Calculated properties

Formula  Case  Theory  Remark  Diffusivity activation energy (Ea) [eV]
added carbon atom in amorphous Ta₃₆Si₁₄N₅₀  mean over cells, without zero-point energy  r2SCAN meta-GGA  not checked against measurements; a cell of the glass isn't fully settled; the settled glass's own saddles weren't calculated, which makes the barrier unsure; a most stable site has a host atom moved to another place, and a lower one may have been missed; for H in metallic glasses such barriers are mostly above the measured ones; a learned potential made the glass  3.26